Simulation summary

[DFT (PBE)] YPdIn (F-43m, #216): computed Eg = 0.0 eV
[DFT (PBE)] Sr2HfTiO6 (Amm2, #38), [001]–[100] shear strain: +1.5%: strain energy Es = 0.735 meV/atom, shear stress σs = 1.172 GPa